crystal; symmetry; case; functional; remark; result
Rb2TeO2F4; I4/m; Sr substituting for Rb, 1 in 8; rev-vdW-DF2; doubtful: it includes the strain energy of another functional's geometry; substitution energy E_sub -2.36 eV
platinum; I4/mmm; substitutional yttrium dopant (Y(Pt)), 1/36 substitution; r2SCAN meta-GGA; -; electronic DOS in a window of about ±0.4 eV centered on the Fermi energy 1.333 states/eV per atom